Relaxed structures from a DFT study of Sr on In's site in InAl3As4 (P-43m)

They can include metastable forms and reference structures, such as a clean host or a free molecule. Learned potentials proposed many of the starting structures, and made any amorphous part.

A periodic cell (Al36As48In11Sr, charge -1), relaxed in r2SCAN:
96
Lattice="5.7807 11.5614 5.7807 5.7807 5.7807 -11.5614 -5.7807 11.5614 -5.7807" pbc="T T T"
Sr 0.013 17.362 -17.326
As 1.501 15.833 -13.071
In 0.007 11.571 -11.563
Al 2.887 14.448 -11.565
In -0.002 17.346 -11.57
Al 2.894 20.239 -11.556
As 4.279 10.046 -10.06
As 1.514 13.063 -10.053
As -1.502 15.833 -10.06
As 4.279 15.825 -10.062
As 1.511 18.844 -10.055
As 4.278 21.627 -10.055
Al 2.893 11.545 -8.675
Al -0.004 14.434 -8.677
Al 5.785 14.445 -8.668
Al 2.895 17.326 -8.678
Al 0 20.222 -8.669
Al 5.783 20.234 -8.678
Al 2.881 23.11 -8.658
Al 5.81 8.701 -8.638
Al 5.745 25.983 -8.642
As 4.268 7.285 -7.301
As 1.502 10.052 -7.283
As -1.522 13.065 -7.293
As 4.266 13.063 -7.294
As 1.511 15.813 -7.303
As 7.29 15.827 -7.284
As 4.278 18.841 -7.302
As 1.499 21.605 -7.276
As 7.261 21.645 -7.293
As 4.256 24.602 -7.254
As 7.278 10.097 -7.24
In -0.003 5.791 -5.774
Al 2.884 8.653 -5.783
In -0.009 11.565 -5.783
In 5.745 11.566 -5.751
Al 2.892 14.441 -5.78
Al -2.859 14.482 -5.75
In 0.029 17.346 -5.816
In 5.79 17.343 -5.783
Al 2.909 20.225 -5.784
Al 8.648 20.253 -5.81
Al 2.879 25.997 -5.765
Al 8.639 14.418 -5.745
As 1.507 7.282 -4.265
As 4.258 10.033 -4.27
As -1.511 10.053 -4.28
As 7.249 13.038 -4.252
As 1.505 13.064 -4.269
As 4.285 15.825 -4.282
As -1.46 15.878 -4.284
As 1.527 18.819 -4.311
As 7.308 18.837 -4.274
As 4.322 21.606 -4.306
As -4.118 13.226 -4.117
As 9.922 15.697 -4.145
Al 2.885 5.764 -2.887
Al -0.005 8.667 -2.893
Al 2.881 11.545 -2.885
Al -2.864 11.581 -2.863
Al 5.775 14.445 -2.87
Al 0.004 14.459 -2.886
Al -2.88 17.337 -2.879
Al 2.902 17.329 -2.899
Al 8.643 17.292 -2.859
Al 0.034 20.2 -2.921
Al 5.795 20.216 -2.901
Al 2.92 23.073 -2.917
As 1.633 21.48 -1.638
As 1.501 4.264 -1.502
As -1.514 7.283 -1.513
As 4.266 7.283 -1.514
As 1.499 10.044 -1.501
As -1.483 13.073 -1.482
As 4.258 13.06 -1.503
As 1.507 15.846 -1.503
As 7.254 15.824 -1.458
As 4.306 18.823 -1.524
As -1.509 18.865 -1.509
In -0.002 5.778 -0.002
Al 2.892 8.664 0.005
In 0 11.557 0
In 5.778 11.563 0.009
Al 2.883 14.453 0.004
In -0.001 17.36 0
Al 2.917 20.203 -0.034
As 1.51 7.277 1.511
As 4.277 10.047 1.508
As 1.485 13.062 1.486
As 7.286 13.056 1.527
As 4.268 15.866 1.48
As 1.506 18.864 1.507
Al 2.869 11.574 2.869
Al 5.75 14.472 2.867
Al 2.88 17.339 2.881
As 4.132 13.202 4.132

A periodic cell (Al36As48In11Sr, charge +1, atomic moments summing to 1.1 μB), relaxed in r2SCAN:
96
Lattice="5.7807 11.5614 5.7807 5.7807 5.7807 -11.5614 -5.7807 11.5614 -5.7807" pbc="T T T"
As 1.711 19.058 -15.581
Al 2.889 11.567 -14.449
Al 2.93 17.304 -14.385
As 4.264 13.071 -13.066
As 1.49 15.825 -13.051
As 4.259 24.631 -13.059
As 4.292 18.861 -13.044
In -0.002 11.619 -11.586
In 5.773 11.574 -11.557
Al 2.881 14.444 -11.551
In 5.772 17.324 -11.562
In -0.004 17.352 -11.558
Al 2.829 8.717 -11.526
Al 2.884 20.232 -11.546
As 4.275 10.062 -10.054
As -1.507 15.829 -10.057
As 4.275 15.824 -10.056
As 4.273 21.624 -10.056
As 1.507 13.062 -10.036
As 7.284 13.063 -10.048
As 1.506 18.843 -10.047
As 7.275 24.627 -10.042
Al 0.017 8.669 -8.672
Al 2.884 11.549 -8.656
Al 8.661 11.561 -8.66
Al -0.011 14.442 -8.67
Al 5.773 14.441 -8.663
Al 2.888 17.326 -8.676
Al 8.604 17.298 -8.713
Al 5.771 20.229 -8.679
Al 2.88 23.118 -8.671
Al 5.747 26.039 -8.691
Al 5.745 8.714 -8.599
As 9.794 19.073 -7.514
As 4.25 7.278 -7.285
As 1.504 10.045 -7.273
As -1.526 13.06 -7.272
As 4.262 13.065 -7.288
As 1.508 15.814 -7.294
As 7.275 15.82 -7.271
As 4.269 18.844 -7.301
As 1.495 21.616 -7.285
As 7.257 21.641 -7.293
As 4.25 24.643 -7.302
As 7.279 10.089 -7.242
Sr -5.549 11.803 -6.033
In 0.048 5.793 -5.807
Al 2.891 8.663 -5.764
In 0.009 11.56 -5.774
Al 2.886 14.439 -5.776
Al -2.839 14.506 -5.756
In 0.014 17.348 -5.825
In 5.775 17.35 -5.785
Al 2.894 20.235 -5.802
Al -2.833 8.597 -5.749
In 5.768 11.598 -5.748
Al 8.695 14.479 -5.739
As 1.512 7.282 -4.255
As -1.495 10.052 -4.272
As 4.276 10.057 -4.274
As 1.508 13.062 -4.265
As 7.295 13.081 -4.263
As 4.285 15.822 -4.287
As -1.463 15.878 -4.262
As 10.102 15.871 -4.314
As 1.53 18.819 -4.313
As 7.291 18.831 -4.263
As 4.314 21.607 -4.316
Al -0.035 20.159 -2.951
Al 2.89 5.761 -2.886
Al 0.004 8.661 -2.878
Al 5.778 8.669 -2.895
Al 2.887 11.547 -2.886
Al 0.011 14.447 -2.884
Al 5.782 14.448 -2.883
Al 2.9 17.316 -2.902
Al 8.7 17.296 -2.915
Al 2.946 23.115 -2.946
As 1.722 21.352 -1.726
As 1.491 4.261 -1.488
As 4.262 7.288 -1.517
As 1.503 10.05 -1.499
As 4.264 13.067 -1.513
As 1.504 15.841 -1.503
As 7.296 15.826 -1.512
As 4.306 18.817 -1.532
Al 2.88 8.657 -0.001
In 5.772 11.566 -0.011
Al 2.889 14.448 -0.01
Al 8.667 14.448 0.004
In -0.002 17.346 -0.002
As 4.272 10.053 1.491
As 1.486 13.069 1.479
As 7.275 13.058 1.519
As 4.268 15.883 1.458
Al 5.769 14.515 2.83

A periodic cell (Al36As48In11Sr, atomic moments summing to 0.6 μB), relaxed in r2SCAN with forces of up to 0.12 eV/Å left:
96
Lattice="5.7807 11.5614 5.7807 5.7807 5.7807 -11.5614 -5.7807 11.5614 -5.7807" pbc="T T T"
As 1.752 19.176 -15.5
Al 2.934 17.349 -14.359
As 4.242 13.068 -13.073
As 1.476 15.837 -13.068
As 4.25 24.635 -13.067
As 4.315 18.868 -13.012
In 5.762 11.57 -11.558
Al 2.868 14.452 -11.558
In -0.017 17.36 -11.565
In 5.811 17.343 -11.521
Al 2.881 20.244 -11.539
As 4.249 10.062 -10.065
As 1.485 13.068 -10.051
As 7.276 13.066 -10.054
As -1.527 15.841 -10.068
As 4.272 15.829 -10.066
As 1.497 18.848 -10.05
As 4.281 21.625 -10.053
As 7.271 24.641 -10.05
Al 2.871 11.559 -8.674
Al 8.652 11.564 -8.659
Al -0.036 14.443 -8.683
Al 5.776 14.454 -8.665
Al 2.882 17.324 -8.684
Al 5.787 20.224 -8.678
Al 2.883 23.115 -8.665
Al 5.715 26.02 -8.679
Al 5.715 8.756 -8.581
Al 8.693 17.357 -8.638
As 4.231 7.285 -7.289
As 1.486 10.057 -7.286
As -1.56 13.058 -7.281
As 4.256 13.07 -7.297
As 1.493 15.807 -7.312
As 7.287 15.831 -7.285
As 4.269 18.836 -7.311
As 10.054 18.843 -7.284
As 1.491 21.61 -7.29
As 7.299 21.6 -7.302
As 4.259 24.616 -7.278
As 7.263 10.11 -7.221
Al 2.864 8.669 -5.774
Sr -5.276 11.573 -5.758
In -0.011 11.573 -5.786
Al 2.879 14.445 -5.786
Al -2.854 14.538 -5.764
In 5.788 17.347 -5.789
In 0.014 17.351 -5.845
Al 2.897 20.226 -5.807
Al 8.686 20.202 -5.814
In 5.816 23.127 -5.83
In 5.753 11.617 -5.732
Al 8.675 14.474 -5.745
As 1.48 7.295 -4.267
As -1.54 10.074 -4.295
As 4.258 10.056 -4.28
As 1.496 13.068 -4.273
As 7.289 13.079 -4.251
As 4.279 15.827 -4.296
As 10.047 15.836 -4.278
As -1.457 15.895 -4.269
As 1.523 18.808 -4.33
As 7.302 18.84 -4.279
As 4.331 21.606 -4.34
Al -0.051 20.149 -2.984
Al 2.93 23.095 -2.981
Al 2.861 5.773 -2.894
Al -0.036 8.672 -2.89
Al 5.763 8.67 -2.897
Al 2.872 11.549 -2.89
Al 5.77 14.449 -2.885
Al 0.008 14.458 -2.883
Al 2.894 17.319 -2.908
Al 8.674 17.295 -2.913
Al 5.797 20.221 -2.912
As 1.72 21.318 -1.806
As 1.474 4.269 -1.504
As 4.244 7.291 -1.526
As 1.477 10.054 -1.51
As 4.253 13.065 -1.516
As 1.507 15.842 -1.501
As 7.283 15.819 -1.509
As 4.319 18.806 -1.536
Al 2.868 8.669 -0.008
In 5.771 11.563 -0.009
Al 2.888 14.447 0.004
Al 8.656 14.437 -0.001
In 5.803 17.319 -0.006
In -0.007 17.353 -0.009
Al 2.931 20.151 -0.018
As 4.255 10.06 1.484
As 1.529 13.064 1.523
As 7.267 13.066 1.514
As 4.274 15.849 1.486
Al 5.718 14.436 2.899
Al 2.88 17.33 2.876
